[optPBE-vdW] Na2Mg2SbBi in P4mm: calculated band gap = 0.64 eV
[hybrid DFT (HSE06)] Ba4SiGeS4Se4 in Pm: calculated band gap = 3.17 eV
[hybrid DFT (HSE06)] Al2SiTe in I-42d: calculated band gap = 1.59 eV
[DFT (r2SCAN)] scandium gallium nitride Sc2GaN3 in C2/c, on the lattice of Sc2InN3: calculated band gap = 1.42 eV
[hybrid DFT (HSE06)] In2Ga2PAs3 in R3m: calculated band gap = 0.58 eV
[DFT (LDA)] MgLaScCd in F-43m, +2% uniaxial strain along [100]: calculated band gap = 0.00 eV
[r²SCAN+D3(BJ)-ATM] HgIn4As4Se in R3m, on the lattice of HgIn4As4S (remark: doubtful: the gap is so narrow that the bands may be crossed or inverted): calculated band gap = 0.10 eV
[hybrid DFT (HSE06)] CaBa4Se3S2 in Cm, on the lattice of CaPb4Se3S2: calculated band gap = 2.44 eV
[hybrid DFT (HSE06)] Pd-Ga compound PdGa7 in Fm-3m: calculated band gap = 0.00 eV
[r²SCAN+D3(BJ)-ATM] yttrium gallium oxide YGaO3 in R32: calculated band gap = 3.92 eV
[PBEsol0] BaGa2S2Se2 in Cccm: calculated band gap = 3.87 eV
[hybrid DFT (HSE06)] tin zirconium fluoride Sn2ZrF8 in C2/m, +2.4% biaxial strain in the (001) plane, other dimensions held: calculated band gap = 5.20 eV
[r²SCAN+SOC] Ga4SeSTe4 in P1: calculated band gap = 1.49 eV
[TM] TaAsSe in Pbcm: calculated band gap = 0.00 eV
[hybrid DFT (HSE06)] magnesium zinc oxide Mg3ZnO4 in R-3m, -1.6% uniaxial strain along [1-100]: calculated band gap = 5.19 eV
[MS-B86bl] Hf-Pb compound Hf2Pb in I4/mcm: calculated band gap = 0.00 eV